compound & space group & functional & C$_{44}$ [GPa] & Poisson's ratio (Hill) & longitudinal wave speed c$_L$ in a polycrystal [km s⁻¹] & isotropic aggregate V$_S$ [km s⁻¹] & elastic Debye temperature θ$_D$ [K] \\
\hline
BaRhO$_6$Cl & #149 & DFT (r2SCAN) & 34.19 & 0.313 & 5.711 & 2.978 & 414.7 \\